Calculations on UNaIBr4 (C2/m, monoclinic) with r²SCAN+U yield a convex hull distance ΔE_hull of 40 meV per atom and a calculated density of 3.94 g/cm^3.